First-principles data

- Au2BaMgZn, thin (100)-oriented layer, approximately 9 Å thick, with Pd on the outermost Au sites: WC WF 2.66 eV
- Y3Ag8 in C2/m, (110) surface, 7.6 Å film: MS0 (remark: doubtful: the cells may differ in a second way, such as a distortion that only some of them made, so their differences needn't come from the stated change) WF 3.75 eV
- Sr3Cu2Sn4 in C2/m, (110) surface, 8.5 Å film: DFT (PBEsol) WF 3.53 eV
- orthorhombic Au3In2Sb(010) surface in Cmcm, slab thickness = 11.1 Å: MGGAC WF 4.42 eV
- rhombohedral InRuZr6(10-10) surface in R-3, slab thickness = 4.7 Å: r2SCAN meta-GGA WF 3.45 eV
- PdAu2 in R-3m, (10-11) surface, 8.6 Å film: r2SCAN+SOC WF 5.08 eV
- tetragonal CrO4Pd(110) surface in I41md, slab thickness = 8.9 Å: DFT (PBEsol) WF 6.22 eV
- tetragonal La5RuSe4(110) surface in I4/m, slab thickness = 13.4 Å: r2SCAN meta-GGA WF 2.61 eV
- TaPd5Al4 in P4/mmm, (101) surface, 5.8 Å film: r2SCAN meta-GGA WF 4.23 eV
- orthorhombic AgSn5(010) surface in Cmmm, slab thickness = 22.0 Å: MS-B86bl WF 4.05 eV
- orthorhombic AlPd2(001) surface in Pnma, slab thickness = 15.6 Å: HSE03 WF 4.43 eV
- Ir5Pd in P-3m1, (10-10) surface, 9.4 Å film: r2SCAN meta-GGA WF 5.25 eV
- LaNi2Zn5 in Immm, (010) surface, 7.2 Å film: mBEEF WF 3.97 eV
- orthorhombic Ga (elemental gallium) in Cmcm, (010) surface plane, slab thickness = 16.0 Å: r2SCAN meta-GGA WF 4.49 eV [measured: Ga (Cmce): work function = 4 eV]
- rhombohedral AuBiMg2Pd4(11-20) surface in R-3m, slab thickness = 6.8 Å: r2SCAN+SOC WF 4.46 eV
- tetragonal MoW5(101) surface in P4/mmm, slab thickness = 12.0 Å: r2SCAN meta-GGA WF 4.05 eV
- trigonal GaIn2La3(10-10) surface in P-3m1, slab thickness = 18.8 Å: HSE06 hybrid DFT WF 3.04 eV
- rhombohedral Al4Co2Ni(11-20) surface in R3m, slab thickness = 4.1 Å: HSE06 hybrid DFT WF 4.27 eV
- Rh7Pt2 in P-31m, (0001) surface, 19.8 Å film: DFT (PBEsol) WF 5.37 eV
- tetragonal Hf4NbZn5(101) surface in P4/mmm, slab thickness = 9.8 Å: optB88-vdW WF 4.24 eV
- Zr5RuFe4 in P4/mmm, (101) surface, 12.4 Å film: r2SCAN meta-GGA (remark: doubtful) WF 3.67 eV
- rock-salt cerium monoxide(001) surface, slab thickness = 12.3 Å: GAM WF 2.58 eV
- tetragonal FePd3Ti4(110) surface in P4/mmm, slab thickness = 10.0 Å: HSE06 hybrid DFT WF 4.04 eV
- Ir3Se2Te4 in C2/m, (110) surface, 11.6 Å film: DFT-LDA WF 5.06 eV
- monoclinic IrPdSi2(010) surface in P21/m, slab thickness = 10.5 Å: r2SCAN meta-GGA WF 4.78 eV
- Sr4ZnIn, (110) film, about 8 Å thick: HSE12+SOC WF 2.84 eV
- orthorhombic NiS2 (nickel disulphide) in Pnnm, (100) surface plane, slab thickness = 13.6 Å: r2SCAN meta-GGA WF 5.22 eV
- rhombohedral KIrF6 (potassium hexafluoroiridate(V)) in R-3m, (11-20) surface plane, slab thickness = 3.8 Å: DFT (PBEsol) WF 6.68 eV
- trigonal Ag2Au7(10-10) surface in P-31m, slab thickness = 8.6 Å: r2SCAN meta-GGA WF 4.67 eV
- CoIr2Zn, thin (110)-oriented layer, approximately 8 Å thick, with Ru on the outermost Co sites: DFT (PBEsol) WF 5.20 eV
- orthorhombic AlGaSc(010) surface in Pnma, slab thickness = 8.1 Å: BEEF-vdW WF 4.32 eV
- tetragonal SnTa8(100) surface in I4/mmm, slab thickness = 19.6 Å: HSE06 hybrid DFT WF 4.08 eV